{"compound": "NbCoNiAl", "space_group": "F-43m", "system": "under biaxial strain of -0.5% in the (001) plane", "method": "DFT (PBEsol)", "density of states within about 0.2 eV of the Fermi energy [states/eV per atom]": 1.009, "⟨vF⟩ [10⁵ m/s]": 2.123, "DOS spin polarization near EF [%]": -21.37, "largest on-site spin moment [μB]": 0.459, "magnetocrystalline anisotropy energy E_MCA (positive favors an easy axis) [meV atom⁻¹]": -0.003, "E_MCA/V (easy axis positive) [MJ/m³]": -0.036}
{"compound": "Au3AsSSe3", "space_group": "Cm", "method": "DFT (PBEsol)", "density of states within about 0.2 eV of the Fermi energy [states/eV per atom]": 0.455}
{"compound": "B1 USb", "method": "DFT (PBEsol)", "density of states within about 0.2 eV of the Fermi energy [states/eV per atom]": 3.695, "⟨vF⟩ [10⁵ m/s]": 0.898, "DOS spin polarization near EF [%]": 86.15, "C11 [GPa]": 205.8, "C12 [GPa]": 16.37, "C44 [GPa]": -8.17}
{"compound": "Fe2Co3Ge", "space_group": "P-3m1", "method": "SCAN", "density of states within about 0.2 eV of the Fermi energy [states/eV per atom]": 0.270, "DOS spin polarization near EF [%]": 12.30, "largest on-site spin moment [μB]": 3.068}